Simulation summary

formula & space group & case & method & remark & density of states within about 0.4 eV of the Fermi energy [states/eV per atom] \\
\hline
Cu1 In1 O1 & Cmme, no. 67 & at 2.5 GPa & r2SCAN meta-GGA & doubtful: the average over energy may be far from the value at the Fermi level itself, and can even change the other way & 0.199 \\